Crystal  Symmetry  Case  Functional  Result  experiment
Pd3CuS  Cc  (100) surface  RPBE  H adsorption energy (RPBE) -0.44 eV  -
La₄N₄OY  I4/m  -  r2SCAN+rVV10  bulk modulus K 139 GPa  -
NiSc₂Si₆  Cmmm  -  r2SCAN  shear modulus 81 GPa; E-modulus 194 GPa  -
Fe₆Ga₆Hf  Immm  -  r2SCAN  shear modulus 77 GPa; E-modulus 195 GPa  -
NbRh  P4/mmm  -  r2SCAN  ΔH_f -0.45 eV per atom  -
O₆ScY₃  R3̄  -  HSE06  calculated direct band gap 6.22 eV  -
zircon-type HfO₄Si  -  -  HSE06  calculated direct band gap 7.68 eV; calculated electronic band gap E_g with SOC included 7.28 eV  HfO4Si (amorphous): band gap 6.0 eV
Bi₈Ni₄Pb₄Tl  Pm  -  r2SCAN  shear modulus 6 GPa; E-modulus 16 GPa  -